Calculated properties

HSE06 predicts that CdGeO3 (cadmium metagermanate) (C2/c) has a calculated lowest direct bandgap of 3.43 eV.